First-principles data

compound  space group  system  method  remark  result
rhombohedral Ti4C3N  R-3m  neutral antisite C on the N sublattice (C_N), 32-atom cell, from the pure elements  PBEsol  -  formation energy 2.0 eV
cubic Cr4MnVO8  F-43m  -  PBEsol  not the ground state  largest spin moment on one atom 4.135 μB; energy of mixing from Cr2VO4 and Cr2MnO4 in the Fd-3m structure 3.795 meV/atom
cubic Sc6In2CN  Fm-3m  -  r2SCAN  -  density of states within about 0.4 eV of the Fermi level 0.319 states/eV per atom; shear modulus (Hill average) 89.58 GPa; Young's modulus (Hill average) 210.8 GPa; highest zone-centre vibration of the computed cell 526.6 cm⁻¹; energy of mixing from Sc3InN and Sc3InC in the Pm-3m structure -9.395 meV/atom
defect chalcopyrite zinc gallium telluride  -  neutral antisite Te on the Zn sublattice (Te_Zn), 35-atom cell, from the pure elements  PBE  -  formation energy 2.3 eV
monoclinic MoReS2Se2  Cm  isolated sheet, 1 layer  PBE+D3(BJ)  doubtful  work function 4.1 eV
monoclinic YTaCl8  P2  -  SevenNet-l3i5+D3(BJ) (machine-learned potential)  -  volume 28 Å³/atom
rhombohedral BiSbSe3  R3m  -  MACE-MPA-0+D3(BJ) (machine-learned potential)  -  formation energy -0.4 eV/atom
BeZnSTe  Cm  -  PET-OMat-S (machine-learned potential)  -  bulk modulus 60 GPa